We ran r²SCAN+rVV10 on α-copper(II) hypophosphite and found that its modulus of rigidity (G) is 14 GPa and its modulus of elasticity is 34 GPa. When La3Ag3Bi4 (I-43d) is calculated with r2SCAN meta-GGA, the modulus of rigidity (G) is 33 GPa and the modulus of elasticity is 84 GPa. When Cu3Ag4 (I4/mmm) is calculated with r²SCAN+rVV10, the modulus of rigidity (G) is 36 GPa and the modulus of elasticity is 99 GPa. We ran r²SCAN+rVV10 on rhombohedral MgFe(CO₃)₂ (R3̄) and found that its modulus of rigidity (G) is 59 GPa and its modulus of elasticity is 152 GPa. When tetragonal EuZnIn₃ (I4mm) is calculated with r²SCAN+rVV10, the modulus of rigidity (G) is 31 GPa and the modulus of elasticity is 77 GPa. We ran r2SCAN meta-GGA on cubic Ta₂VIr (Fm3̄m) and found that its modulus of rigidity (G) is 100 GPa and its modulus of elasticity is 265 GPa. We ran r2SCAN meta-GGA on rhombohedral RbZn₄P₃ (R3̄m) and found that its modulus of rigidity (G) is 35 GPa and its modulus of elasticity is 87 GPa. We ran r2SCAN meta-GGA on La3Pt2Zn3 (Cmcm) and found that its modulus of rigidity (G) is 16 GPa and its modulus of elasticity is 43 GPa.